Task: estimate the r2SCAN result for Ba3Ga3NbSi2O14 (P321).
Answer: bulk modulus 99 GPa

Q: What does r2SCAN+rVV10 shifted to the HSE06 gap give for monoclinic CuScSnTe3 (P2_1/m)?
A: The long-wavelength refractive index is 3.82, the ε∞ is 14.6, the optical constant n at 589 nm is 5.32, the static electronic birefringence is 0.305, the Δn(589 nm) is 0.618 and the lowest photon energy with direct absorption coefficient α_dir ≥ 1 μm⁻¹ is 1.65 eV.

Q: What does r2SCAN shifted to the HSE06 gap give for La4Au2O9 (Pbcn)?
A: The lowest photon energy with direct absorption coefficient α_dir ≥ 1 μm⁻¹ is 3.93 eV, the calculated onset–gap separation (E_onset − E_gap) is 0.25 eV, the lowest photon energy with direct absorption coefficient α_dir ≥ 10 μm⁻¹ is 4.33 eV, the direct contribution to the absorption coefficient at 589 nm is 0.00 per μm and the η_max of an ideal 0.5 μm thick solar cell (direct transitions only) is 0.1 %.

Task: estimate the r2SCAN result for tetragonal FePd12Sn3 (P4/mmm).
Answer: ΔHf -0.40 eV/atom

Task: estimate the r2SCAN result for monoclinic Ba3ScNp2O9 (Cm).
Answer: net magnetization 0.07 μ_B/atom

Task: estimate the r2SCAN result for tetragonal Sc5SbAs4 (I4/m).
Answer: volume 21.5 Å³/atom

Q: What does r2SCAN give for orthorhombic K2MgO2 (Ibam)?
A: The ΔE(VB1–VB2) is 0.30 eV.

Task: estimate the r2SCAN result for cubic VWCrMn (F-43m).
Answer: D(EF) with spin-orbit interaction 0.36 per eV per atom and SOC-corrected cohesive energy 4.71 eV/atom

Task: estimate the r2SCAN result for TbRu2Si2 (I4/mmm).
Answer: reflectivity at 450 nm 37 %, reflectivity at 550 nm 46 %, reflectivity at 633 nm 47 % and reflectivity at 650 nm 46 %

Q: What does r2SCAN give for tetragonal La2Pd4InAs3 (P-4m2)?
A: The number of electrons in occupied 5s states per In atom is 1.2, the barycentre of the filled part of the In 5s band referenced to the Fermi energy is -5.77 eV, the number of electrons in occupied 5p states per In atom is 1.9, the number of electrons in occupied 4s states per As atom is 1.6, the barycentre of the filled part of the As 4s band referenced to the Fermi energy is -11.48 eV and the number of electrons in occupied 4p states per As atom is 3.6.

Q: What does r2SCAN give for trigonal SrPtOsO6 (P312)?
A: The minimum Os–O interatomic distance is 1.93 Å, the minimum Pt–O interatomic distance is 2.00 Å and the minimum Sr–O interatomic distance is 2.53 Å.

Q: What does r2SCAN give for 99Ru Mössbauer spectroscopy of orthorhombic Ni3RuGe2 (Pmc2_1)?
A: The isomer shift (IS) at the Ru site relative to Ru metal is -0.60 mm/s, the ruthenium nuclear quadrupole coupling e²Qq is -0.15 mm/s, the electric field gradient Vzz at Ru is -1.98 ×10²¹ V/m² and the (Vxx − Vyy)/Vzz at the Ru site is 0.93.